DFT results

YFeIrSi2 (space group I-4m2), (100) surface, 8.0 Å film by DFT-PBEsol => electronic density of states near the Fermi level (within about 0.2 eV) 0.749 states/eV per atom, spin polarization around the Fermi energy -30.87 %, maximum local spin moment 1.908 μ_B
tetragonal PdMg₅(110) surface (space group No. 123), film 9.1 angstroms in thickness by DFT-r2SCAN (remark: doubtful) => electronic density of states near the Fermi level (within about 0.2 eV) 0.346 states/eV per atom
tetragonal Cu₂PuSi₂ (space group No. 139) by DFT (LDA) (remark: not the ground state) => electronic density of states near the Fermi level (within about 0.2 eV) 1.772 states/eV per atom, spin polarization around the Fermi energy 84.74 %, maximum local spin moment 4.726 μ_B
monoclinic W₅V₄(001) surface (space group No. 12), film 6.5 angstroms in thickness by DFT-HSE06 => electronic density of states near the Fermi level (within about 0.2 eV) 0.650 states/eV per atom
tetragonal ordered Ta₀.₂Nb₀.₈Mn(101) surface (space group No. 123), film 5.9 angstroms in thickness by N12 => electronic density of states near the Fermi level (within about 0.2 eV) 0.988 states/eV per atom
tetragonal Ni₃PtFe₃Mn(110) surface (space group No. 99), film 9.2 angstroms in thickness by DFT-HSE06 => electronic density of states near the Fermi level (within about 0.2 eV) 0.252 states/eV per atom, spin polarization around the Fermi energy -13.47 %, maximum local spin moment 4.334 μ_B
rhombohedral PtRh₂Ir(112̄0) surface (space group No. 166), film 8.1 angstroms in thickness by DFT-PBEsol => electronic density of states near the Fermi level (within about 0.2 eV) 1.535 states/eV per atom
YGe (space group I41/amd), (001) surface, 16.0 Å film by r2SCAN+rVV10 => electronic density of states near the Fermi level (within about 0.2 eV) 0.662 states/eV per atom
CaScBi2 (space group R-3m), (11-20) surface, 12.7 Å film by DFT-r2SCAN => electronic density of states near the Fermi level (within about 0.2 eV) 0.468 states/eV per atom
orthorhombic Pt₂FeZr₅(100) surface (space group No. 55), film 10.7 angstroms in thickness by DFT (LDA) => electronic density of states near the Fermi level (within about 0.2 eV) 0.839 states/eV per atom
hexagonal VNb₂TaN₄ (space group No. 187) by DFT-r2SCAN => electronic density of states near the Fermi level (within about 0.2 eV) 0.105 states/eV per atom
orthorhombic BiSn₂Ag (space group No. 63) by r2SCAN-L => electronic density of states near the Fermi level (within about 0.2 eV) 0.461 states/eV per atom